Computed values

- Mg$_{3}$Ga$_{2}$Te$_{4}$O$_{18}$ in P321: r2SCANh calculated bandgap 3.04 eV